Simulation summary

Calculations on thorium digermanide (ThGe₂) [Cmcm] with r2SCAN yield an energy of the cheapest swap of two unlike atoms of 2.94 eV.